| crystal | symmetry | system | functional | remark | result |
|---|---|---|---|---|---|
| Cs2KLa3Te6 | C2/m | on the lattice of Cs2KAc3Te6 | DFT-r2SCAN | - | εs 13.8 |
| tetragonal LaRu2SiP | I4mm, #107 | - | HISS+SOC | - | theoretical electronic band gap 0.00 eV |
| rhombohedral NiAuCu2 | R3m, #160 | - | DFT-PBEsol | doubtful | net magnetization 0.08 μB/atom |
| tetragonal Rb2ZnSiTe4 | I-42m, #121 | - | DFT-PBEsol | - | atomic volume 32.5 A^3/atom |